First-principles data

crystal  space group  system  method  result
moncheite (PtTe2)  -  niobium-for-platinum substitution (Nb(Pt)), 11.1% Nb  r2SCAN  a 4.003 Å; unit cell dimension c 5.901 Å; mean dopant-site bond length (CN = 6) 2.816 Å; lattice volume change on a per-atom basis 4.250 %
Ni2GeO4  I41/amd, tetragonal  iron-for-nickel substitution (Fe(Ni)), 1 in 8  r2SCAN  a 5.834 Å; unit cell dimension c 8.251 Å; mean dopant-site bond length (CN = 6) 2.087 Å; lattice volume change on a per-atom basis 0.873 %
Zr3S  Cmcm, orthorhombic  -  r2SCAN  a 3.635 Å; cell parameter along the b axis 10.17 Å; unit cell dimension c 8.471 Å; theoretical density 6.487 g/cm^3; mean nearest-neighbour distance 2.710 Å; shortest interatomic distance d_min 2.670 Å
Ba2TiS3Se  Immm, orthorhombic  tellurium-for-selenium substitution (Te(Se)), 1 in 5  r2SCAN  a 4.760 Å; cell parameter along the b axis 5.038 Å; unit cell dimension c 15.82 Å; mean dopant-site bond length (CN = 2) 2.684 Å; lattice volume change on a per-atom basis 1.652 %
Sr2CuO2ClBr  I4mm, tetragonal  potassium-for-strontium substitution (K(Sr)) (site 1 of 2), 1 in 10  r2SCAN  a 3.945 Å; unit cell dimension c 16.98 Å; mean dopant-site bond length (CN = 4) 2.839 Å; lattice volume change on a per-atom basis -0.144 %
Ni2Al5  -  (001) film, about 10 Å thick  PBEsol  a 4.723 Å; cell parameter along the b axis 12.69 Å; mean nearest-neighbour distance 2.393 Å; out-of-plane distance between the outermost atoms 8.601 Å
Al7P4Sb3  R3, rhombohedral  bismuth-for-antimony substitution (Bi(Sb)), 1 in 12  r2SCAN  a 10.79 Å; unit cell dimension c 10.00 Å; mean dopant-site bond length (CN = 4) 2.690 Å; lattice volume change on a per-atom basis 0.350 %
MgZrPd  P31m, trigonal  niobium-for-zirconium substitution (Nb(Zr)), 1 in 9  r2SCAN  a 7.442 Å; unit cell dimension c 3.513 Å; mean dopant-site bond length (CN = 11) 2.977 Å; lattice volume change on a per-atom basis -1.123 %
WC-type TaN  -  arsenic-for-tantalum substitution (As(Ta)), 1 in 18  r2SCAN  a 2.936 Å; unit cell dimension c 2.897 Å; mean dopant-site bond length (CN = 6) 2.376 Å; lattice volume change on a per-atom basis 0.435 %
MgSc2ZrO  P4/mmm, tetragonal  -  r2SCAN  a 4.436 Å; unit cell dimension c 4.558 Å
In2Al6As3Sb5  R3m, rhombohedral  -  PBEsol  a 4.294 Å; unit cell dimension c 84.27 Å
PtPd9Au2  P4/mmm  -  r2SCAN  a 3.950 Å; unit cell dimension c 11.80 Å
MgGa3  I4/mmm, tetragonal  lithium-for-gallium substitution (Li(Ga)) (site 1 of 2), 3.7% Li  r2SCAN  a 4.104 Å; unit cell dimension c 8.444 Å; mean dopant-site bond length (CN = 12) 2.914 Å; lattice volume change on a per-atom basis -0.326 %
Ga2AsSb  Pmn21, orthorhombic  -  r2SCAN  a 4.174 Å; cell parameter along the b axis 16.69 Å; unit cell dimension c 5.896 Å
CsRb2Au3As2  R-3m, rhombohedral  silver-for-gold substitution (Ag(Au)), 1 in 12  r2SCAN  a 6.430 Å; unit cell dimension c 20.92 Å; mean dopant-site bond length (CN = 2) 2.545 Å; lattice volume change on a per-atom basis -0.190 %
GeSi5C5Sn  P3, trigonal  boron-for-carbon substitution (B(C)) (site 2 of 3), 1 in 30  r2SCAN  a 5.680 Å; unit cell dimension c 5.445 Å; mean dopant-site bond length (CN = 4) 1.995 Å; lattice volume change on a per-atom basis 0.566 %